Formula & Symmetry & System & Theory & Remark & Result \\
\hline
HfZr$_{2}$TaSe$_{8}$ (hafnium zirconium tantalum selenide) & C2/m & neutral Zr interstitial (Zr$_{\mathrm{i}}$), cell size N$_{atoms}$ = 24 & optB86b-vdW & - & density of states within about 0.4 eV of the Fermi level 0.400 states/eV per atom \\
BaCaAsF (101) & P4/nmm & film thickness 8.4 Å & TASK & doubtful: the cells may differ in a second way, such as a distortion that only some of them made, so their differences needn't come from the stated change & ionization potential 3.20 eV \\
Au3InSbBi & P21/m & (010) surface, 4.1 Å film & GAM & - & density of states within about 0.2 eV of the Fermi level 0.407 states/eV per atom \\
ordered Ba$_{0.5}$Sr$_{0.5}$RhCoSn$_{2}$ & Imma & - & HISS & - & density of states within about 0.4 eV of the Fermi level 0.478 states/eV per atom \\
B19 TiAu (100) & Pmma & film thickness 9.2 Å & HSE12s & doubtful: it includes the strain energy of another functional's geometry & surface energy 1.54 J/m2 \\
chalcopyrite copper indium diselenide & I$\bar{4}$2d & Ag replacing Cu (Ag$_{\mathrm{Cu}}$), 1 of 10 replaced & DFT (r2SCAN) & - & substitution energy 0.17 eV \\
SrMoNiP$_{2}$ (strontium molybdenum nickel phosphide) & I$\bar{4}$m2 & (100) surface plane, film thickness 5.8 Å & HISS & doubtful: a missing or small moment may come from starting with too little spin, or none & density of states within about 0.2 eV of the Fermi level 0.269 states/eV per atom \\
Ta$_{2}$Nb$_{4}$As$_{3}$P$_{3}$ & Cm & - & r2SCAN+SOC & - & density of states within about 0.4 eV of the Fermi level 0.226 states/eV per atom \\
intermetallic Ag$_{2}$Cu$_{7}$ & R$\bar{3}$ & Pt replacing Cu (Pt$_{\mathrm{Cu}}$) (next to 6 Ag and 6 Cu), 1 of 28 replaced & DFT-PBEsol & - & substitution energy -0.24 eV \\
intermetallic NiCu$_{4}$ (110) & I4/m & film thickness 7.9 Å & DFT (LDA) & - & work function 4.80 eV \\
ordered Zr$_{0.75}$Ti$_{0.25}$Se$_{0.25}$Te$_{1.75}$ & P3m1 & I replacing Te (I$_{\mathrm{Te}}$) (site 6 of 7), 1 of 21 replaced & r2SCAN+rVV10 & - & substitution energy -0.49 eV \\
intermetallic VFeGa & I4mm & - & HSE03 & - & calculated band gap 0.00 eV \\
Sr2ZnGa2 & C2/m & - & DFT-PBEsol & - & volume 25.4 Å³/atom \\
Nb4W3 & - & (0001) film, about 13 Å thick ({111} on the underlying cubic axes), with V for the outermost W & DFT-PBEsol & - & magnetic moment 0.13 μB/atom \\
UAsS (001) & P4/nmm & film thickness 7.9 Å & rVV10 & - & surface energy 0.81 J/m2 \\
intermetallic Ta$_{2}$Fe$_{3}$Ga & P6$_{3}$/mmc & - & hybrid DFT (HSE06) & - & density of states within about 0.4 eV of the Fermi level 0.617 states/eV per atom; spin polarisation near the Fermi level 33.53 %; largest spin moment on one atom 2.720 μB \\
Zr$_{2}$HfSiO$_{8}$ & I$\bar{4}$ & - & DFT-PBEsol & doubtful: two programs disagree under PBEsol & electron effective mass 2.57 m_e \\
intermetallic Nb$_{3}$MoCo$_{2}$Cu$_{2}$ & P4mm & - & r2SCAN+rVV10 & - & density of states within about 0.4 eV of the Fermi level 0.917 states/eV per atom \\
intermetallic ScZr$_{12}$Al$_{3}$ & P4/mmm & neutral Al antisite on the Zr site (Al$_{\mathrm{Zr}}$) (site 2 of 5), 32-atom simulation cell, with respect to the elemental phases & SevenNet-l3i5 (machine-learned potential) & - & formation energy -0.41 eV \\
SrZrGeO$_{5}$ & C2/c & neutral vacant Sr site (Va$_{\mathrm{Sr}}$), 32-atom simulation cell, with respect to the elemental phases & hybrid DFT (HSE06) & doubtful: it includes the strain energy of another functional's geometry & formation energy 10.36 eV \\
ReB2-type ruthenium diboride (10$\bar{1}$0) & - & film thickness 10.0 Å & DFT (LDA) & doubtful: it includes the strain energy of another functional's geometry & surface energy 2.76 J/m2 \\
Sr$_{2}$MnO$_{3}$Cl (100) & P4/nmm & film thickness 3.9 Å & DFT (r2SCAN) & - & magnetic moment 0.57 μB/atom \\
intermetallic Nb$_{6}$RhAu & Pm$\bar{3}$ & Hf replacing Nb (Hf$_{\mathrm{Nb}}$), 1 of 24 replaced & hybrid DFT (HSE06) & - & density of states within about 0.4 eV of the Fermi level 0.694 states/eV per atom \\
calcium nitride & P$\bar{3}$m1 & - & DFT-PBEsol & - & volume 16.9 Å³/atom \\
intermetallic Nb$_{3}$Ru$_{7}$Ir$_{2}$ & P$\bar{4}$m2 & neutral vacant Ir site (Va$_{\mathrm{Ir}}$), cell size N$_{atoms}$ = 48 & DFT (r2SCAN) & - & mean outward shift of the defect site's first shell of neighbours -0.027 Å; largest shift of a host atom 0.047 Å \\
intermetallic MgScPt (001) & Pnma & film thickness 16.5 Å & v2-sregTM & - & work function 3.46 eV \\
ZnCd$_{3}$Hg$_{2}$O$_{6}$ (zinc cadmium mercury oxide) & Cm & - & DFT-PBEsol & - & mean distance from Cd to its 6 nearest neighbours 2.315 Å; mean distance from Zn to its 6 nearest neighbours 2.178 Å \\
intermetallic Nb$_{2}$Pd (101) & I4/mcm & film thickness 4.0 Å & BEEF-vdW & - & work function 4.23 eV \\
Ti$_{2}$MoP$_{2}$ (titanium molybdenum phosphide) & P4/mbm & - & DFT (r2SCAN) & - & formation energy -1.03 eV/atom \\
K$_{4}$LiCuAsSb & Cm & - & DFT-PBEsol & - & density 2.869 g/cm³; mean distance to the nearest neighbour 2.906 Å; lattice constant a 8.013 Å; lattice constant b 10.22 Å; lattice constant c 5.993 Å; β of the conventional cell 92.42 ° \\
In$_{5}$N$_{2}$PAs$_{2}$ & Cm & - & AM05 & - & density of states within about 0.4 eV of the Fermi level 0.045 states/eV per atom \\
Rb$_{2}$TeCl$_{4}$I$_{2}$ & I4/m & - & DFT (r2SCAN) & - & hole mass (harmonic mean over directions) 1.380 m_e; shear modulus (Hill average) 4.68 GPa; Young's modulus (Hill average) 12.06 GPa; elastic constant C11 16.11 GPa; elastic constant C12 3.77 GPa; elastic constant C13 7.43 GPa \\